compound, space group, case, theory, result
BaSeS, Cc, -, PET-OMat-S (machine-learned potential), volume per atom 33 Å³/atom
GeS2, P3221, "(10-11) facet, 8.0 Å film", GGA-PBE, γ_surf 0.4 J/m^2